formula	space group	method	remark	atomic volume [Å³ per atom]
Cr2CoGe	F-43m, No. 216	r2SCAN	doubtful	13